Calculated properties

PET-OMat-S (machine-learned potential) run on Ag2SiS3 [C2/c, #15] finished: lowest optical phonon frequency at Γ (imaginary shown as negative) = 23.90 1/cm
MACE-MPA-0 (machine-learned potential) run on Sr2NbO4 [I4/mmm, #139] finished: C44 = 41.13 GPa, Poisson's ratio (Hill) = 0.311, v_L (polycrystal) = 5.947 km/s, aggregate shear-wave velocity V_S = 3.115 km/s, Debye characteristic temperature from elastic data = 420.6 K
GGA-PBEsol run on TiCr2 [Fd-3m] (remark: without LO-TO splitting) finished: highest optical phonon frequency at Γ = 424 1/cm
GGA-PBEsol run on ZrSiC2 [P3m1, #156] (remark: doubtful) finished: relative permittivity ε_r (electronic contribution, averaged over directions) = 14.83, orientationally averaged refractive index in the long-wavelength limit = 3.851